Computed values

crystal  functional  O adsorption energy at 1/4 ML [eV]  O adsorption energy from 1/4 to 1/2 ML [eV]  O adsorption energy from 1/2 to 1 ML [eV]  upright O vibration at 1/4 ML [cm⁻¹]
chemisorbed O on 1 ML of Pd on Co-covered Ni(111)  PET-MAD (a learned potential)  -2.59  -0.302  2.47  345